Within r2SCAN+rVV10, a hole trapped by its own lattice distortion in β-lead(II) oxide in Pbcm is found to have a trapping energy of 0.28 eV, a level energy relative to the VBM (E − E_VBM) of 0.96 eV, a lattice distortion energy of 0.68 eV and a hopping barrier of 0.07 eV.
rock-salt strontium oxide (210) (a half-occupied layer of SrO termination above SrO, from the bulk band edges) was studied in r²SCAN, where its conduction band minimum below the vacuum level equals 0.11 eV. As measured, SrO (Fm-3m) has an electron affinity of 1 eV.